- CaBi (space group P4/mmm): DFT (r2SCAN) crystallographic density D_x 6.74 g/cm3, formation energy ΔE_cp relative to the most competing phases 93 meV atom⁻¹, atomization energy per atom 3.03 eV atom⁻¹, D(E_F) 0.32 per eV per atom
- NaGe2As2 (space group R-3m): r2SCAN+rVV10 crystallographic density D_x 4.86 g/cm3, formation energy ΔE_cp relative to the most competing phases 54 meV atom⁻¹, atomization energy per atom 3.28 eV atom⁻¹, D(E_F) 0.29 per eV per atom
- ordered Na₀.₅Li₀.₅AgO (space group Ibam): DFT (r2SCAN) crystallographic density D_x 5.64 g/cm3, formation energy ΔE_cp relative to the most competing phases 56 meV atom⁻¹, atomization energy per atom 3.30 eV atom⁻¹
- chalcopyrite BeCN2 (space group I-42d): DFT (r2SCAN) crystallographic density D_x 3.34 g/cm3, formation energy ΔE_cp relative to the most competing phases 130 meV atom⁻¹, atomization energy per atom 5.71 eV atom⁻¹
- BaPd3As2 (space group P6/mmm): DFT (r2SCAN) crystallographic density D_x 8.25 g/cm3, formation energy ΔE_cp relative to the most competing phases 136 meV atom⁻¹, atomization energy per atom 3.98 eV atom⁻¹, D(E_F) 0.49 per eV per atom
- ZrCu2Be3 (space group Cmmm): DFT (r2SCAN) crystallographic density D_x 5.87 g/cm3, formation energy ΔE_cp relative to the most competing phases 36 meV atom⁻¹, atomization energy per atom 4.36 eV atom⁻¹, D(E_F) 0.46 per eV per atom
- lutetium ruthenium silicide LuRu₂Si₂ (space group I4/mmm): DFT (r2SCAN) crystallographic density D_x 8.93 g/cm3, formation energy ΔE_cp relative to the most competing phases -110 meV atom⁻¹, atomization energy per atom 6.18 eV atom⁻¹, D(E_F) 0.43 per eV per atom
- sodium silver antimonide Na₂AgSb (space group R3m): r2SCAN+rVV10 crystallographic density D_x 4.76 g/cm3, formation energy ΔE_cp relative to the most competing phases 49 meV atom⁻¹, atomization energy per atom 2.43 eV atom⁻¹
- defect chalcopyrite mercury gallium selenide (space group I-4): r2SCAN+rVV10 crystallographic density D_x 6.10 g/cm3, formation energy ΔE_cp relative to the most competing phases -28 meV atom⁻¹, atomization energy per atom 3.11 eV atom⁻¹; vs experimental value: density = 6.18 g/cm³ (defect chalcopyrite)
- Cu2Ge2SiAs4 (space group I-4m2): DFT (r2SCAN) crystallographic density D_x 5.27 g/cm3, formation energy ΔE_cp relative to the most competing phases 58 meV atom⁻¹, atomization energy per atom 3.54 eV atom⁻¹, D(E_F) 0.38 per eV per atom
- ThBeSi (space group P63/mmc): r2SCAN+rVV10 crystallographic density D_x 7.85 g/cm3, formation energy ΔE_cp relative to the most competing phases 5 meV atom⁻¹, atomization energy per atom 5.70 eV atom⁻¹, D(E_F) 0.17 per eV per atom
- VOs8Al5B4 (space group P4/mmm): DFT (r2SCAN) crystallographic density D_x 13.50 g/cm3, atomization energy per atom 6.64 eV atom⁻¹, D(E_F) 0.267 per eV per atom
- strontium lanthanum rhodium phosphide Sr₄LaRh₆P₆ (space group Im-3m): DFT (r2SCAN) crystallographic density D_x 6.71 g/cm3, formation energy ΔE_cp relative to the most competing phases 207 meV atom⁻¹, atomization energy per atom 4.75 eV atom⁻¹, D(E_F) 0.29 per eV per atom
- scandium tungsten carbide Sc₃WC₄ (space group Immm): DFT (r2SCAN) crystallographic density D_x 6.39 g/cm3, atomization energy per atom 6.77 eV atom⁻¹, D(E_F) 0.44 per eV per atom
- CeThN₂Te (space group P4/nmm): DFT (r2SCAN) crystallographic density D_x 8.21 g/cm3, formation energy ΔE_cp relative to the most competing phases 5 meV atom⁻¹, atomization energy per atom 6.29 eV atom⁻¹
- Nb6AlTe (space group F4132): DFT (r2SCAN) crystallographic density D_x 8.26 g/cm3, formation energy ΔE_cp relative to the most competing phases -3 meV atom⁻¹, atomization energy per atom 5.82 eV atom⁻¹, D(E_F) 0.97 per eV per atom
- KZnScSe3 (space group Cmcm): r2SCAN+rVV10 crystallographic density D_x 4.31 g/cm3, formation energy ΔE_cp relative to the most competing phases 9 meV atom⁻¹, atomization energy per atom 4.01 eV atom⁻¹
- intermetallic PdGa₂ (space group Fm-3m): DFT (r2SCAN) crystallographic density D_x 7.87 g/cm3, atomization energy per atom 3.69 eV atom⁻¹, D(E_F) 0.35 per eV per atom
- lithium hafnium nitride Li₂HfN₂ (space group P-3m1): DFT-PBEsol crystallographic density D_x 7.48 g/cm3
- hexagonal Laves phase YOs₂: DFT (r2SCAN) crystallographic density D_x 14.54 g/cm3, formation energy ΔE_cp relative to the most competing phases -212 meV atom⁻¹, atomization energy per atom 7.12 eV atom⁻¹, D(E_F) 1.00 per eV per atom
- K₂P₂S₆ (space group Immm): optB86b-vdW crystallographic density D_x 2.19 g/cm3
- potassium metavanadate (space group Amm2): DFT (r2SCAN) crystallographic density D_x 3.28 g/cm3, formation energy ΔE_cp relative to the most competing phases 43 meV atom⁻¹, atomization energy per atom 5.31 eV atom⁻¹; vs experimental value: KVO3 (orthorhombic, Pbcm): density = 2.848 g/cm³ (calculated from measured cell, X-ray density)
- Na₃SeF (space group Pm-3m): r2SCAN+rVV10 crystallographic density D_x 3.14 g/cm3, formation energy ΔE_cp relative to the most competing phases 8 meV atom⁻¹, atomization energy per atom 3.33 eV atom⁻¹
- thallium niobium tungsten oxide TlNbWO₆ (space group R3m): DFT (r2SCAN) crystallographic density D_x 7.60 g/cm3, formation energy ΔE_cp relative to the most competing phases 105 meV atom⁻¹, atomization energy per atom 5.97 eV atom⁻¹
- Sr4NiHg (space group F-43m): DFT (r2SCAN) crystallographic density D_x 4.85 g/cm3, formation energy ΔE_cp relative to the most competing phases 142 meV atom⁻¹, atomization energy per atom 2.13 eV atom⁻¹, D(E_F) 0.76 per eV per atom
- intermetallic Mg₂AgIn (space group Fm-3m): DFT (r2SCAN) crystallographic density D_x 5.58 g/cm3, formation energy ΔE_cp relative to the most competing phases 38 meV atom⁻¹, atomization energy per atom 2.31 eV atom⁻¹, D(E_F) 0.30 per eV per atom
- intermetallic Nb₆AlSn (space group Pm-3): DFT (r2SCAN) crystallographic density D_x 8.10 g/cm3, atomization energy per atom 5.90 eV atom⁻¹, D(E_F) 1.299 per eV per atom
- Na₂HgSiS₄ (space group I-4): DFT (r2SCAN) crystallographic density D_x 3.44 g/cm3, formation energy ΔE_cp relative to the most competing phases 27 meV atom⁻¹, atomization energy per atom 3.32 eV atom⁻¹
- α-calcium fluoride: DFT (r2SCAN) crystallographic density D_x 3.22 g/cm3, atomization energy per atom 5.53 eV atom⁻¹; vs experimental value: density = 3.18 g/cm³ (cubic, 293 K), cohesive energy = 1548 kJ/mol (enthalpy of atomization)
- intermetallic Ni₃CdZn₂ (space group R3m): DFT (r2SCAN) crystallographic density D_x 8.83 g/cm3, formation energy ΔE_cp relative to the most competing phases 146 meV atom⁻¹, atomization energy per atom 3.03 eV atom⁻¹, D(E_F) 0.69 per eV per atom
- SrZnPF (space group P4/nmm): DFT (r2SCAN) crystallographic density D_x 4.64 g/cm3, formation energy ΔE_cp relative to the most competing phases -8 meV atom⁻¹, atomization energy per atom 4.00 eV atom⁻¹
- Al3SiCN3 (space group Pmn21): r2SCAN+D4 crystallographic density D_x 3.28 g/cm3, formation energy ΔE_cp relative to the most competing phases 29 meV atom⁻¹